DFT results

C substituting for Ga near the SiO₂/GaN interfaces on both polar faces, 3.7 Å from the SiO₂/Ga-face GaN(0001) interface (interface 1), on the GaN side by TASK (remark: one site in one model; the same calculation in HSE06 missed its lab check) -> transition level above valence band of GaN (+1/0) 2.30 eV, transition level above valence band of GaN (0/-1) 2.87 eV